compound	space group	system	functional	remark	result
Ni3Sn-type Pt3U	-	(0001) surface, 9.9 Å thin film	DFT (PBEsol)	-	average nearest-neighbor distance ⟨dNN⟩ 2.818 Å; slab thickness between the outermost nuclei 7.394 Å; shortest interatomic contact 2.805 Å
thortveitite-type calcium pyroarsenate	-	(110) surface, 11.1 Å thin film	hybrid DFT (HSE06)	-	average nearest-neighbor distance ⟨dNN⟩ 1.783 Å; slab thickness between the outermost nuclei 9.965 Å; shortest interatomic contact 1.655 Å
ZrTe2 (zirconium ditelluride)	C2/m	(010) surface, 5.8 Å thin film	DFT (r2SCAN)	-	average nearest-neighbor distance ⟨dNN⟩ 2.891 Å; slab thickness between the outermost nuclei 4.476 Å; shortest interatomic contact 2.810 Å
Fr2WBr6 (francium tungsten bromide)	-	(111) film, ≈12-Å-thick layer with the outermost Br substituted by Cl, indices in the ordered crystal's lattice basis	DFT (PBEsol)	-	average nearest-neighbor distance ⟨dNN⟩ 2.709 Å; z_max − z_min of the atomic positions 8.896 Å; nearest-neighbour separation between a substitutional atom and the host film 2.367 Å
Mn2Fe intermetallic	C2/c	(001) surface, 5.9 Å thin film	DFT (r2SCAN)	doubtful	average nearest-neighbor distance ⟨dNN⟩ 2.352 Å; slab thickness between the outermost nuclei 3.811 Å; shortest interatomic contact 2.345 Å
Ir3Cu4Al3 intermetallic	P2/m	(100) surface, 16.9 Å thin film	DFT (r2SCAN)	-	average nearest-neighbor distance ⟨dNN⟩ 2.487 Å; slab thickness between the outermost nuclei 15.12 Å; shortest interatomic contact 2.420 Å
CaMgAuIn intermetallic	Cmc21	(010) surface, 15.6 Å thin film	DFT (r2SCAN)	-	average nearest-neighbor distance ⟨dNN⟩ 2.832 Å; slab thickness between the outermost nuclei 14.12 Å; shortest interatomic contact 2.712 Å
double perovskite ReLa2LiO6	-	(010) surface, 8.5 Å thin film	DFT (r2SCAN)	-	average nearest-neighbor distance ⟨dNN⟩ 1.998 Å; slab thickness between the outermost nuclei 7.846 Å; shortest interatomic contact 1.772 Å
K2CdO2 (potassium cadmium oxide)	Pbcn	(010) surface, 6.1 Å thin film	hybrid DFT (HSE06)	-	average nearest-neighbor distance ⟨dNN⟩ 2.281 Å; slab thickness between the outermost nuclei 4.921 Å; shortest interatomic contact 2.110 Å
Sr4S3	R-3m	(10-11) surface, 7.3 Å film	DFT (r2SCAN)	-	average nearest-neighbor distance ⟨dNN⟩ 2.806 Å; slab thickness between the outermost nuclei 6.568 Å; shortest interatomic contact 2.709 Å
CaSbO4	P-1	(100) surface, 15.4 Å thin film	hybrid DFT (HSE06)	-	average nearest-neighbor distance ⟨dNN⟩ 1.891 Å; slab thickness between the outermost nuclei 14.99 Å; shortest interatomic contact 1.419 Å
ScVAu4 intermetallic	P4/mmm	(110) surface, 9.7 Å thin film	DFT (r2SCAN)	-	average nearest-neighbor distance ⟨dNN⟩ 2.801 Å; slab thickness between the outermost nuclei 7.562 Å; shortest interatomic contact 2.760 Å